DFT results

crystal & system & method & remark & transition-state level on the energy profile, with the gas-phase reactant as zero [eV] \\
\hline
reaction Ru(cymene)(tmm)* → Ru(cyclo[C(CH(CH3)2)CHCHC(CH2)CHCH])(tmm)* + H* on Ru(0001) precovered with 5.0 O per nm² & 1.59 nm² cell, cymene: p-cymene, tmm: trimethylenemethane & optB88-vdW//rev-vdW-DF2 & the same calculation in rev-vdW-DF2 missed its lab check on clean surfaces' barriers; any barrier to entering the layer is left out & -0.92 \\